Calculated properties

CoRh7 (space group I4/mmm, tetragonal) by r2SCAN meta-GGA → energy of formation 0.0 eV/atom
AlAs2LaO6 (space group R-3, rhombohedral) by MACE-MPA-0 (machine-learned potential) → energy of formation -2.2 eV/atom
CuHf2N4Y (space group Cmcm, orthorhombic) by DFT (PBEsol) → energy of formation -1.4 eV/atom
AgCu3Pd2 (space group I4/mmm, tetragonal), I4/mmm site ordering, fraction of unlike pairs = 56% by DFT (PBEsol) → energy of formation -0.1 eV/atom